Relaxed structures from a DFT study of dicobalt hexacarbonyl tert-butylacetylene adsorbed on bare anatase TiO2(101)

They can include metastable forms and reference structures, such as a clean host or a free molecule. Learned potentials proposed many of the starting structures, and made any amorphous part.

A slab (C12Co2H10O166Ti80), relaxed in r2SCAN+rVV10 with the first 60 atoms held:
270
Lattice="15.2732 0 0 -6.3596 12.6643 0 0 0 37" pbc="T T F"
O 1.022 1.132 5
O 8.659 1.132 5
O -1.777 3.665 5
O 5.859 3.665 5
O 3.06 6.198 5
O 10.697 6.198 5
O 0.261 8.731 5
O 7.897 8.731 5
O -2.538 11.264 5
O 5.098 11.264 5
O 3.832 1.424 5.66
O 11.469 1.424 5.66
O 1.033 3.957 5.66
O 8.669 3.957 5.66
O -1.767 6.49 5.66
O 5.87 6.49 5.66
O 3.071 9.023 5.66
O 10.707 9.023 5.66
O 0.272 11.556 5.66
O 7.908 11.556 5.66
Ti 2.092 2.314 5.878
Ti 9.729 2.314 5.878
Ti -0.707 4.847 5.878
Ti 6.929 4.847 5.878
Ti -3.506 7.38 5.878
Ti 4.13 7.38 5.878
Ti 1.331 9.913 5.878
Ti 8.968 9.913 5.878
Ti -1.468 12.445 5.878
Ti 6.168 12.445 5.878
Ti 0.23 0.257 6.408
Ti 7.866 0.257 6.408
O 6.208 1.238 6.402
O 13.845 1.238 6.402
Ti 5.067 2.79 6.408
Ti 12.704 2.79 6.408
O 3.409 3.77 6.402
O 11.046 3.77 6.402
Ti 2.268 5.323 6.408
Ti 9.905 5.323 6.408
O 0.61 6.303 6.402
O 8.247 6.303 6.402
Ti -0.531 7.856 6.408
Ti 7.105 7.856 6.408
O -2.189 8.836 6.402
O 5.447 8.836 6.402
Ti -3.331 10.389 6.408
Ti 4.306 10.389 6.408
O -4.988 11.369 6.402
O 2.648 11.369 6.402
O 1.455 1.611 7.378
O 9.092 1.611 7.378
O -1.344 4.144 7.378
O 6.293 4.144 7.378
O 3.494 6.676 7.378
O 11.13 6.676 7.378
O 0.694 9.209 7.378
O 8.331 9.209 7.378
O -2.105 11.742 7.378
O 5.532 11.742 7.378
O 4.78 2.473 8.45
O 12.42 2.474 8.448
O 9.619 5.007 8.448
O 6.82 7.539 8.448
O -3.615 10.071 8.449
O 4.021 10.072 8.447
O 1.221 12.604 8.448
O 8.86 12.605 8.448
O 1.98 5.005 8.453
O -0.818 7.537 8.453
Ti 1.117 1.238 9.322
Ti 8.751 1.236 9.32
Ti -1.682 3.769 9.319
Ti 5.951 3.769 9.322
Ti 3.15 6.299 9.323
Ti 10.793 6.301 9.32
Ti 0.351 8.831 9.322
Ti 7.994 8.834 9.321
Ti -2.444 11.368 9.322
Ti 5.194 11.365 9.32
O 2.784 0.267 9.385
O 10.419 0.265 9.384
O -0.016 2.8 9.386
O 7.619 2.799 9.384
O 4.819 5.331 9.385
O 12.458 5.331 9.387
O 2.019 7.863 9.386
O 9.66 7.864 9.385
O -0.778 10.396 9.386
O 6.861 10.397 9.384
O 5.19 0.112 9.925
O 12.827 0.112 9.92
O 2.39 2.645 9.93
O 10.026 2.645 9.918
O -0.409 5.177 9.93
O 7.227 5.178 9.922
O -3.207 7.709 9.928
O 4.427 7.71 9.921
O 1.629 10.243 9.923
O 9.267 10.243 9.925
Ti 4.047 1.661 9.99
Ti 11.678 1.658 9.985
Ti 1.246 4.194 9.997
Ti 8.88 4.193 9.985
Ti -1.553 6.726 9.999
Ti 6.082 6.728 9.985
Ti -4.35 9.261 9.989
Ti 3.283 9.259 9.985
Ti 0.486 11.791 9.988
Ti 8.123 11.793 9.986
O 0.403 0.451 10.845
O 8.036 0.45 10.844
O 5.237 2.983 10.847
O 12.876 2.983 10.846
O 10.078 5.514 10.845
O 7.277 8.046 10.843
O -3.157 10.582 10.846
O 4.479 10.578 10.843
O 2.438 5.514 10.851
O -0.361 8.046 10.85
O 11.396 1.345 11.943
O 8.598 3.877 11.947
O 7.839 11.481 11.95
O 3.761 1.346 11.957
O 0.956 3.878 11.966
O -1.84 6.406 11.968
O 5.797 6.413 11.951
O 3 8.942 11.95
O 10.641 8.944 11.953
O 0.2 11.477 11.953
Ti 0.121 0.137 12.81
Ti 7.75 0.136 12.81
Ti 4.949 2.669 12.814
Ti 12.596 2.671 12.795
Ti 2.149 5.196 12.819
Ti 9.795 5.201 12.803
Ti -0.65 7.726 12.816
Ti 6.994 7.731 12.807
Ti -3.441 10.267 12.812
Ti 4.196 10.262 12.807
O 6.606 1.684 12.873
O 14.249 1.687 12.877
O 3.805 4.216 12.88
O 11.449 4.217 12.881
O 1.008 6.748 12.879
O 8.65 6.75 12.871
O -1.787 9.281 12.878
O 5.85 9.28 12.873
O -4.584 11.817 12.875
O 3.048 11.813 12.864
O 1.381 1.529 13.421
O 9.013 1.53 13.412
O -1.423 4.058 13.44
O 6.214 4.065 13.408
O 3.416 6.595 13.414
O 11.053 6.594 13.423
O 0.619 9.128 13.414
O 8.258 9.129 13.4
O -2.179 11.661 13.418
O 5.458 11.658 13.407
Ti 3.049 0.559 13.483
Ti 10.676 0.55 13.466
Ti 0.247 3.091 13.501
Ti 7.878 3.093 13.471
Ti -2.554 5.622 13.509
Ti 5.082 5.629 13.476
Ti 2.284 8.158 13.475
Ti 9.923 8.16 13.476
Ti -0.511 10.688 13.478
Ti 7.127 10.691 13.471
O 11.854 1.849 14.329
O 9.046 4.393 14.339
O 6.255 6.922 14.347
O 3.458 9.454 14.345
O 0.659 11.989 14.349
O 8.3 11.985 14.346
O 4.219 1.859 14.356
O 1.418 4.39 14.363
O -1.377 6.922 14.361
O -4.175 9.455 14.35
O 2.714 0.186 15.428
O 10.344 0.175 15.405
O -0.071 2.702 15.449
O 7.532 2.73 15.419
O 4.745 5.252 15.423
O 1.951 7.787 15.42
O 9.577 7.8 15.418
O -0.846 10.321 15.423
O 6.807 10.307 15.413
O 12.375 5.265 15.454
Ti 11.583 1.567 16.326
O 10.437 3.115 16.349
O 5.599 0.569 16.402
O 13.237 0.561 16.371
Ti 3.94 1.542 16.402
O 2.794 3.094 16.41
Ti 1.13 4.072 16.41
Ti 8.783 4.088 16.363
O -0.003 5.628 16.406
O 7.626 5.633 16.384
Ti -1.665 6.607 16.402
Ti 5.97 6.606 16.391
O -2.8 8.165 16.401
O 4.833 8.16 16.39
Ti -4.459 9.143 16.392
Ti 3.178 9.149 16.384
O 2.042 10.702 16.391
O 9.674 10.693 16.395
Ti 0.384 11.683 16.39
Ti 8.013 11.68 16.387
Ti 6.917 2.029 16.928
Ti 4.108 4.55 16.923
Ti 1.316 7.088 16.921
Ti 8.941 7.091 16.913
Ti -1.478 9.62 16.923
Ti 6.154 9.614 16.907
Ti -4.283 12.145 16.925
Ti 3.359 12.158 16.927
Ti -0.727 2.007 16.954
Ti 11.744 4.555 16.976
O 7.982 0.39 17.113
O 12.819 2.915 17.081
O 9.997 5.457 17.123
O -0.422 7.978 17.149
O 4.429 10.512 17.107
O 0.335 0.363 17.158
O 5.173 2.911 17.156
O 2.372 5.441 17.154
O 7.203 7.971 17.154
O -3.224 10.505 17.151
O 3.146 0.665 17.807
O 10.792 0.723 17.76
O 0.338 3.206 17.825
O 8.013 3.209 17.793
O -2.441 5.749 17.824
O 5.181 5.733 17.803
O 2.388 8.274 17.797
O 10.018 8.265 17.799
O -0.408 10.806 17.799
O 7.207 10.81 17.798
O 11.087 3.764 19.164
O 13.394 1.141 19.425
O 2.998 11.506 19.408
O 7.233 1.24 19.981
C 10.518 3.157 19.957
C 12.509 0.82 20.077
C 3.722 12.04 20.124
C 8.202 1.606 20.461
Co 11.178 0.303 21.154
Co 9.697 2.245 21.219
H 13.364 3.101 21.419
H 12.195 4.328 21.93
C 5.605 11.667 22.032
C 8.946 3.552 22.115
C 12.904 3.578 22.286
C 11.167 1.779 22.45
C 10.109 0.978 22.634
O 6.094 10.813 22.61
O 8.437 4.404 22.68
H -1.583 4.094 22.84
H 13.783 1.069 22.92
C 12.215 2.557 23.19
H 9.522 0.495 23.399
C 13.255 1.566 23.735
H 10.81 4.007 24.018
H 13.988 2.104 24.339
H 12.785 0.805 24.36
C 11.544 3.28 24.368
H 12.299 3.817 24.945
H 11.043 2.571 25.029

A slab (C12Co2H10O166Ti80), relaxed in r2SCAN+rVV10 with the first 60 atoms held:
270
Lattice="15.2732 0 0 -6.3596 12.6643 0 0 0 37" pbc="T T F"
O 1.022 1.132 5
O 8.659 1.132 5
O -1.777 3.665 5
O 5.859 3.665 5
O 3.06 6.198 5
O 10.697 6.198 5
O 0.261 8.731 5
O 7.897 8.731 5
O -2.538 11.264 5
O 5.098 11.264 5
O 3.832 1.424 5.66
O 11.469 1.424 5.66
O 1.033 3.957 5.66
O 8.669 3.957 5.66
O -1.767 6.49 5.66
O 5.87 6.49 5.66
O 3.071 9.023 5.66
O 10.707 9.023 5.66
O 0.272 11.556 5.66
O 7.908 11.556 5.66
Ti 2.092 2.314 5.878
Ti 9.729 2.314 5.878
Ti -0.707 4.847 5.878
Ti 6.929 4.847 5.878
Ti -3.506 7.38 5.878
Ti 4.13 7.38 5.878
Ti 1.331 9.913 5.878
Ti 8.968 9.913 5.878
Ti -1.468 12.445 5.878
Ti 6.168 12.445 5.878
Ti 0.23 0.257 6.408
Ti 7.866 0.257 6.408
O 6.208 1.238 6.402
O 13.845 1.238 6.402
Ti 5.067 2.79 6.408
Ti 12.704 2.79 6.408
O 3.409 3.77 6.402
O 11.046 3.77 6.402
Ti 2.268 5.323 6.408
Ti 9.905 5.323 6.408
O 0.61 6.303 6.402
O 8.247 6.303 6.402
Ti -0.531 7.856 6.408
Ti 7.105 7.856 6.408
O -2.189 8.836 6.402
O 5.447 8.836 6.402
Ti -3.331 10.389 6.408
Ti 4.306 10.389 6.408
O -4.988 11.369 6.402
O 2.648 11.369 6.402
O 1.455 1.611 7.378
O 9.092 1.611 7.378
O -1.344 4.144 7.378
O 6.293 4.144 7.378
O 3.494 6.676 7.378
O 11.13 6.676 7.378
O 0.694 9.209 7.378
O 8.331 9.209 7.378
O -2.105 11.742 7.378
O 5.532 11.742 7.378
O 12.419 2.474 8.448
O 1.984 5.005 8.45
O 9.62 5.006 8.447
O -0.815 7.539 8.449
O 6.82 7.538 8.448
O -3.614 10.073 8.448
O 4.019 10.072 8.45
O 8.858 12.606 8.448
O 4.781 2.471 8.453
O 1.22 12.603 8.452
Ti 1.118 1.236 9.32
Ti 8.749 1.234 9.323
Ti -1.681 3.768 9.321
Ti 5.95 3.765 9.322
Ti 3.155 6.303 9.322
Ti 10.793 6.3 9.32
Ti 0.356 8.836 9.322
Ti 7.99 8.834 9.32
Ti -2.443 11.368 9.319
Ti 5.19 11.368 9.322
O 2.784 0.265 9.386
O 10.418 0.265 9.385
O -0.014 2.799 9.385
O 7.618 2.797 9.386
O 4.821 5.33 9.386
O 12.46 5.331 9.385
O 2.023 7.865 9.385
O 9.658 7.863 9.384
O -0.777 10.398 9.386
O 6.858 10.397 9.384
O 5.189 0.111 9.93
O 12.825 0.112 9.922
O 2.391 2.643 9.928
O 10.026 2.644 9.921
O -0.407 5.177 9.925
O 7.228 5.177 9.923
O -3.207 7.71 9.92
O 4.429 7.711 9.925
O 1.629 10.243 9.93
O 9.266 10.243 9.918
Ti 4.045 1.66 9.999
Ti 11.681 1.662 9.985
Ti 1.248 4.195 9.989
Ti 8.882 4.194 9.985
Ti -1.551 6.728 9.987
Ti 6.085 6.725 9.987
Ti -4.355 9.256 9.986
Ti 3.286 9.26 9.99
Ti 0.485 11.793 9.996
Ti 8.12 11.792 9.985
O 0.403 0.448 10.845
O 8.037 0.448 10.85
O 12.876 2.98 10.843
O 2.441 5.516 10.847
O 10.078 5.512 10.843
O -0.357 8.049 10.846
O 7.276 8.049 10.844
O -3.158 10.582 10.846
O 4.476 10.582 10.847
O 5.237 2.98 10.85
O 8.599 3.876 11.95
O 10.635 8.944 11.943
O 7.838 11.475 11.948
O 3.759 1.34 11.968
O 11.396 1.347 11.951
O 0.967 3.878 11.954
O -1.834 6.415 11.95
O 5.799 6.411 11.952
O 3 8.944 11.957
O 0.196 11.476 11.965
Ti 0.121 0.135 12.803
Ti 7.748 0.13 12.818
Ti 4.949 2.66 12.816
Ti 12.593 2.665 12.807
Ti 2.158 5.201 12.813
Ti 9.795 5.196 12.806
Ti -0.64 7.736 12.81
Ti 6.99 7.734 12.809
Ti -3.438 10.269 12.796
Ti 4.189 10.267 12.814
O 6.608 1.682 12.879
O 14.249 1.684 12.872
O 3.812 4.215 12.878
O 11.45 4.215 12.873
O 8.647 6.747 12.865
O 1.015 6.751 12.876
O -1.785 9.285 12.877
O 5.846 9.282 12.872
O -4.585 11.815 12.881
O 3.045 11.814 12.879
O 1.379 1.527 13.423
O 9.015 1.529 13.414
O -1.416 4.063 13.402
O 6.218 4.062 13.414
O 3.42 6.595 13.418
O 11.057 6.592 13.407
O 0.621 9.128 13.421
O 8.252 9.128 13.412
O -2.184 11.656 13.44
O 5.454 11.663 13.408
Ti 3.045 0.556 13.509
Ti 10.681 0.563 13.476
Ti 0.25 3.093 13.477
Ti 7.883 3.092 13.474
Ti -2.547 5.625 13.471
Ti 5.088 5.622 13.477
Ti 9.915 8.148 13.467
Ti 2.289 8.158 13.484
Ti -0.513 10.689 13.499
Ti 7.118 10.691 13.471
O 11.854 1.856 14.347
O 9.057 4.387 14.345
O -1.375 6.921 14.347
O 6.257 6.924 14.348
O -4.179 9.447 14.33
O 8.287 11.991 14.339
O 4.222 1.856 14.361
O 1.424 4.389 14.351
O 3.459 9.457 14.356
O 0.657 11.989 14.362
O 10.345 0.186 15.423
O -0.096 2.733 15.419
O 7.55 2.721 15.42
O 12.407 5.241 15.413
O 4.753 5.256 15.423
O 1.953 7.785 15.429
O 9.585 7.774 15.405
O -0.831 10.301 15.447
O 6.771 10.329 15.419
O 2.7 0.199 15.455
Ti -4.45 9.163 16.329
O 5.596 0.562 16.406
O 13.227 0.568 16.383
Ti 3.934 1.541 16.403
Ti 11.57 1.54 16.391
O 2.8 3.099 16.401
O 10.433 3.093 16.39
Ti 1.141 4.077 16.393
Ti 8.778 4.083 16.382
O 0.001 5.627 16.395
O 7.641 5.636 16.387
Ti -1.661 6.614 16.389
Ti 5.983 6.617 16.388
O -2.797 8.159 16.375
O 4.839 8.168 16.402
Ti 3.18 9.141 16.402
O 2.035 10.693 16.409
O 9.678 10.711 16.352
Ti 0.371 11.671 16.408
Ti 8.024 11.686 16.363
Ti -0.731 2.024 16.914
Ti 6.916 2.022 16.921
Ti 11.754 4.547 16.906
Ti 4.122 4.554 16.923
Ti 1.316 7.08 16.926
Ti 8.956 7.09 16.926
Ti 6.157 9.629 16.929
Ti 3.348 12.149 16.922
Ti -1.486 9.608 16.952
Ti -4.288 12.152 16.977
O 0.324 0.389 17.128
O 5.178 2.912 17.149
O 10.029 5.445 17.104
O 7.222 7.989 17.109
O -3.214 10.513 17.083
O 7.971 0.376 17.154
O 12.804 2.904 17.154
O 2.376 5.44 17.152
O -0.426 7.962 17.16
O 4.412 10.51 17.157
O 3.158 0.682 17.825
O 10.781 0.666 17.803
O 0.345 3.2 17.8
O 7.988 3.208 17.796
O -2.468 5.742 17.799
O 5.192 5.74 17.799
O 2.386 8.264 17.808
O 10.03 8.318 17.762
O -0.42 10.805 17.822
O 7.253 10.809 17.791
O -4.944 11.328 19.188
O 8.551 6.415 19.365
O -2.678 8.76 19.475
O 6.425 8.89 19.927
C 9.763 10.698 19.964
C 9.285 6.922 20.093
C -3.558 8.393 20.107
C 7.408 9.205 20.417
Co 10.376 7.811 21.15
Co 8.914 9.768 21.201
C 11.245 6.512 21.946
C 8.283 11.115 22.129
H 6.78 7.155 22.177
O 11.823 5.655 22.433
H 7.998 5.906 22.472
C 10.271 9.21 22.492
C 9.198 8.416 22.604
O 7.897 12.005 22.73
C 7.411 6.697 22.941
H -4.272 9.755 23.068
C 8.317 7.731 23.606
H 6.77 9.265 23.605
H 6.757 6.239 23.686
H 9.817 6.258 24.194
C 7.459 8.794 24.307
C 9.212 7.043 24.648
H 8.08 9.57 24.758
H 9.878 7.761 25.129
H 6.871 8.323 25.097
H 8.589 6.582 25.417
